DFT results

crystal & system & method & remark & result \\
\hline
the hcp Ru(0001) / Zr-terminated CuAl2-type Zr2Si(110) junction & listed from the bottom up, matched at 4:1 surface cells, strained by up to 1%, each crystal's close-packed rows turned from the last one's by 27° & r2SCAN meta-GGA & an idealized interface & vertical spacing between the top Ru plane and the bottom Zr$_2$Si plane 0.40 Å; interfacial Ru-Si bond length (shortest), lower Ru and upper Zr$_2$Si 2.38 Å; interfacial Ru-Zr bond length (shortest), lower Ru and upper Zr$_2$Si 2.83 Å \\
the fcc Cu(111) / 1 atomic plane of bcc W(110) / fcc Cu(111) junction & listed from the bottom up, matched at 9:7:9 surface cells, strained by up to 1.7%, each crystal's close-packed rows turned from the last one's by 7° then 7°, the two leads aligned & r2SCAN meta-GGA & an idealized interface & vertical distance between the facing atomic planes of W and the Cu below it 2.22 Å; shortest distance from atoms of the lower Cu slab to atoms of the W layer 2.60 Å \\
CsCl-type NiAl(110) / 4 atomic planes of bcc Mo(110) / CsCl-type NiAl(110) junction & stack listed bottom to top, 4:6:4 surface unit cells, maximum strain 2.5%, twist between close-packed rows of successive crystals 16° then 16° & r2SCAN meta-GGA & an idealized interface & interlayer spacing (between the Mo and the upper NiAl) 2.29 Å; Mo–Al distance of closest approach between the Mo interlayer and the NiAl on top 2.69 Å; Mo–Ni distance of closest approach between the Mo interlayer and the NiAl on top 2.59 Å \\
hcp Ru(0001) / Ta-terminated NaCl-structure TaN(111) / hcp Ru(0001) heterostructure, the TaN being 11 atomic planes thick & stack listed bottom to top, 4:3:4 surface unit cells, maximum strain 0.3%, twist between close-packed rows of successive crystals 30° then 30° & r2SCAN meta-GGA & an idealized interface & interface spacing between the bottom Ru and TaN 2.21 Å; closest Ru-N approach between the lower Ru and the TaN 3.64 Å; closest Ru-Ta approach between the lower Ru and the TaN 2.45 Å \\
the fcc Ir(111) / 7 atomic planes of bcc Mo(110) / fcc Ir(111) junction & listed from the bottom up, matched at 15:14:15 surface cells, strained by up to 1.4%, each crystal's close-packed rows turned from the last one's by 11° then 11°, the two leads aligned & r2SCAN meta-GGA & an idealized interface & vertical distance between the facing atomic planes of Mo and the Ir below it 2.29 Å; shortest distance from atoms of the lower Ir slab to atoms of the Mo layer 2.48 Å \\
Ta-terminated rock-salt TaN(111), 11 atomic planes thick, sandwiched between CsCl-type RuAl(110) & stack listed bottom to top, 8:12:8 surface unit cells, maximum strain 3%, twist between close-packed rows of successive crystals 7° then 7° & r2SCAN meta-GGA & an idealized interface; a layer is distorted or partly rebuilt & interfacial separation between TaN and the underlying RuAl 2.28 Å; shortest Al-N distance across the bottom TaN/RuAl interface 3.58 Å; shortest Al-Ta distance across the bottom TaN/RuAl interface 2.73 Å; shortest Ru-N distance across the bottom TaN/RuAl interface 3.38 Å; shortest Ru-Ta distance across the bottom TaN/RuAl interface 2.46 Å \\
bcc W(110) / D513 Ni2Al3(11-20) junction & listed bottom to top, common cell with 9:2 surface unit cells, peak strain 1.6%, successive crystals' close-packed directions rotated 12° & r2SCAN meta-GGA & an idealized interface & vertical spacing between the top W plane and the bottom Ni$_2$Al$_3$ plane 2.25 Å; interfacial W-Al bond length (shortest), lower W and upper Ni$_2$Al$_3$ 2.61 Å; interfacial W-Ni bond length (shortest), lower W and upper Ni$_2$Al$_3$ 2.52 Å \\
the fcc Rh(111) / 2 atomic planes of bcc W(110) / fcc Rh(111) junction & listed from the bottom up, matched at 6:5:6 surface cells, strained by up to 2.6%, each crystal's close-packed rows turned from the last one's by 19° then 19°, the two leads aligned & r2SCAN meta-GGA & an idealized interface & vertical distance between the facing atomic planes of W and the Rh below it 2.24 Å; shortest distance from atoms of the lower Rh slab to atoms of the W layer 2.44 Å \\
Cu/TiN/Cu sandwich with fcc (111) metal and a 7-plane, Ti-terminated B1 TiN(111) interlayer & lowest layer named first, shared in-plane supercell holding 13:9:13 surface cells, peak strain 1%, angle between close-packed rows across the lower interface 14°, across the upper 14°, metal on both sides oriented alike & r2SCAN meta-GGA & an idealized interface & TiN/upper Cu interfacial interlayer spacing 2.23 Å; minimum N–Cu separation across the TiN/upper Cu interface 3.34 Å; minimum Ti–Cu separation across the TiN/upper Cu interface 2.44 Å \\
fcc Al(111)/TiN(001)/fcc Al(111) junction with 4 atomic layers of rock-salt TiN & bottom/middle/top, coincidence cell of 12:10:12 surface cells, strained by ≤ 3.7%, parallel close-packed rows, top and bottom leads aligned & r2SCAN meta-GGA & an idealized interface & TiN/upper Al interfacial interlayer spacing 2.06 Å; minimum N–Al separation across the TiN/upper Al interface 2.02 Å; minimum Ti–Al separation across the TiN/upper Al interface 2.86 Å \\
L12 Al3Sc(111) / 6 atomic planes of rock-salt TiN(001) / L12 Al3Sc(111) junction & bottom/middle/top, coincidence cell of 3:10:3 surface cells, strained by ≤ 2.3%, parallel close-packed rows, top and bottom leads aligned & r2SCAN meta-GGA & an idealized interface & interlayer separation d (TiN/upper Al$_3$Sc) 2.59 Å; nearest-neighbour N–Al spacing (minimum) between the TiN and the overlying Al$_3$Sc 2.08 Å; nearest-neighbour N–Sc spacing (minimum) between the TiN and the overlying Al$_3$Sc 2.35 Å; nearest-neighbour Ti–Al spacing (minimum) between the TiN and the overlying Al$_3$Sc 2.81 Å; nearest-neighbour Ti–Sc spacing (minimum) between the TiN and the overlying Al$_3$Sc 3.03 Å \\
CsCl-type NiAl(110) / Si-terminated fluorite NiSi2(111) junction & listed bottom to top, common cell with 12:11 surface unit cells, peak strain 1.8%, successive crystals' close-packed directions rotated 6° & r2SCAN meta-GGA & an idealized interface & interlayer spacing (between the lower NiAl and the upper NiSi2) 2.01 Å; shortest Al–Si bond length across the NiAl(bottom)/NiSi$_2$(top) interface 2.39 Å; shortest Al–Ni bond length across the NiAl(bottom)/NiSi$_2$(top) interface 2.74 Å; shortest Ni–Si bond length across the NiAl(bottom)/NiSi$_2$(top) interface 2.19 Å; shortest Ni-Ni distance (between the lower NiAl and the upper NiSi2) 2.52 Å \\
bcc Mo(110) / FeB-type TiSi(010) junction & listed bottom to top, common cell with 14:3 surface unit cells, peak strain 1.6%, successive crystals' close-packed directions rotated 1° & r2SCAN meta-GGA & an idealized interface; a lower structure may exist & vertical spacing between the top Mo plane and the bottom TiSi plane 2.19 Å; interfacial Mo-Si bond length (shortest), lower Mo and upper TiSi 2.44 Å; interfacial Mo-Ti bond length (shortest), lower Mo and upper TiSi 2.54 Å \\
bcc Mo(110) / 6 atomic planes of O-terminated monoclinic MoO2(010) / bcc Mo(110) junction & stack listed bottom to top, 12:3:12 surface unit cells, maximum strain 2.8%, twist between close-packed rows of successive crystals 12° then 12° & r2SCAN meta-GGA & an idealized interface; a layer is distorted or partly rebuilt; a lower structure may exist & interface spacing between the bottom Mo and MoO$_2$ 1.30 Å; closest Mo-O approach between the lower Mo and the MoO$_2$ 2.02 Å; shortest Mo-Mo distance (between the lower Mo and the MoO2) 2.59 Å \\
fcc Ir(111)/TiN(001)/fcc Ir(111) junction with 2 atomic layers of rock-salt TiN & bottom-to-top order, 16:11:16 commensurate interface supercell (surface cells per layer), max. strain 2.4%, layer-to-layer twist of close-packed rows 4°, then 4°, top electrode twinned with respect to the bottom one & r2SCAN meta-GGA & an idealized interface & TiN/upper Ir interfacial interlayer spacing 2.45 Å; minimum N–Ir separation across the TiN/upper Ir interface 2.17 Å; minimum Ti–Ir separation across the TiN/upper Ir interface 2.54 Å \\
W(110)/TiN(001)/W(110) stack (bcc W, 6 atomic planes of rocksalt TiN) & stack listed bottom to top, 15:12:15 surface unit cells, maximum strain 2.2%, twist between close-packed rows of successive crystals 8° then 8° & r2SCAN meta-GGA & an idealized interface & TiN/upper W interfacial interlayer spacing 2.09 Å; minimum N–W separation across the TiN/upper W interface 2.12 Å; minimum Ti–W separation across the TiN/upper W interface 2.65 Å \\